Crystal  System  Functional  Remark  Internuclear distance of the oxygen-iridium bond [Å]  Bond length between surface O and adsorbate Ta [Å]
(2×2)-O_fcc/Ir(111) at θ_O = 0.25  surface O atom (bonded to Ir, and to Ta of the adsorbate; 0.7 Å above the adsorbate-free surface's top heavy atom) beside intact adsorbed TaF5, coverage 0.98 per nm²  r2SCAN+rVV10  a bond of the surface opens  1.96  1.88